First-principles data

CO2 adsorbed on GaN(0001) with NH2 on 3/4 of the top Ga atoms and NH3 on the remaining 1/4, adsorbed without dissociation, 0.95/nm²; RPBE-D3//r2SCAN+rVV10 (remark: not checked against measurements; the slab has an unscreened polarization field; at best metastable, as a reacted form is lower in r2SCAN+rVV10); adsorption energy (negative if bound) -0.20 eV
InMe3 adsorbed on InP(100)-(2×2), ending in P dimers with one H each, adsorbed without dissociation, 0.72/nm²; RPBE-D3//r2SCAN+rVV10 (remark: not checked against measurements; at best metastable, as a reacted form is lower in r2SCAN+rVV10); adsorption energy (negative if bound) -0.84 eV
hexafluoroacetylacetone (enol) adsorbed on bare bixbyite In2O3(111), adsorbed without dissociation, 0.56/nm²; RPBE-D3//r2SCAN+rVV10 (remark: not checked against measurements); adsorption energy (negative if bound) -1.23 eV
H2O2 adsorbed on Ir(111) precovered with 1.9 (EtCp) per nm², 1.61 nm² cell; optB88-vdW//rev-vdW-DF2 (remark: the same calculation in rev-vdW-DF2 missed its lab check on clean surfaces); adsorption energy E_ads (negative = bound) -0.76 eV
MoCl5 on unpassivated GaAs(110), adsorbed without dissociation, 0.74/nm²; rev-vdW-DF2//r2SCAN+rVV10 (remark: the same calculation in r2SCAN+rVV10 missed its lab check; partly dissociated, with a bond stretched by over 18%); adsorption energy (negative if bound) -1.48 eV
GaEt3 adsorbed on bare rutile SnO2(110), adsorbed without dissociation, 0.78/nm²; r2SCAN+rVV10 (remark: not checked against measurements; partly dissociated, with a bond stretched by over 18%; the gap nearly closes, so it's sensitive to the cell and method; depends on the slab's thickness; at best metastable, as a reacted form is lower in r2SCAN+rVV10); adsorption energy (negative if bound) -1.81 eV
SiCl4 coadsorbed with a pre-existing acetylacetonate adlayer (2.6 acac per nm²) on a Co/Si-terminated CoSi(100) slab, 1.56 nm² cell, acac: acetylacetonate; RPBE//rev-vdW-DF2 (remark: the same calculation in rev-vdW-DF2 missed its lab check on clean surfaces); adsorption energy E_ads (negative = bound) 0.18 eV
GaMe3 adsorbed on graphite(0001), coverage 0.77 per nm², intact; r2SCAN+rVV10 (remark: not checked against measurements); adsorption energy (negative if bound) -0.56 eV